Ni5 S4 (I4̄2m) / r2SCAN / orbital-resolved DOS at EF for Ni 3d (eV⁻¹ per Ni atom): 0.95 / orbital-resolved DOS at EF for S 3p (eV⁻¹ per S atom): 0.56